Calculated properties

Compound & Case & Functional & Remark & Result \\
\hline
otherwise H-covered Si(001)-2×1 & reaction PH3(g) → PH2* + H* (dissociative adsorption) at the two atoms of one dimer (bare Ge and bare Ge), 2.36 nm² cell & transition-state theory on r2SCAN+rVV10 & this method missed its lab check on barriers & log10 of the rate constant of crossing the barrier in s⁻¹ (from the adsorbed state, 800 °C) 9.2; log10 of the rate constant of crossing the barrier in s⁻¹ (from the adsorbed state, 1000 °C) 9.7 \\
hydrogen-terminated silicon (110) with one Si-H bond per top-layer atom & etch step (*Si)(*SiH)SiF2 + HF(g) + H2O(g) → (*SiH)SiF3 + *SiH + H2O(g) (HF breaking the Si-Si back bond, with H2O as the proton's relay; once the site has reacted with 1 HF), in-plane cell area of 1.25 nm² & transition-state theory on r2SCAN+rVV10 & this method missed its lab check on barriers & log10 of the rate constant of crossing the barrier in s⁻¹ (from the adsorbed state, 25 °C) -2.3; log10 of the rate constant of crossing the barrier in s⁻¹ (from the adsorbed state, 250 °C) 3.0; log10 of the rate constant of crossing the barrier in s⁻¹ (from the adsorbed state, 600 °C) 5.8 \\
hydroxylated α-cristobalite SiO$_{2}$(101) with 4.9 single silanols per nm² & reaction O-Si(nPr)(OMe)2* + H2O + H2O → O-Si(nPr)(OH)(OMe)* + MeOH + H2O (co-reactant's ligand exchange; following O-H* + Si(nPr)(OMe)3 → O-Si(nPr)(OMe)2* + MeOH; the grafted Si is bonded to one O of the surface), surface supercell of 1.63 nm² & transition-state theory on ωB97M-V//r2SCAN+rVV10 & r2SCAN+rVV10 missed its lab check on barriers & log10 of the rate constant of crossing the barrier in s⁻¹ (from the adsorbed state, 100 °C) -6.0; log10 of the rate constant of crossing the barrier in s⁻¹ (from the adsorbed state, 200 °C) -2.3; log10 of the rate constant of crossing the barrier in s⁻¹ (from the adsorbed state, 300 °C) 0.1; log10 of the rate constant of crossing the barrier in s⁻¹ (from the adsorbed state, 400 °C) 1.8 \\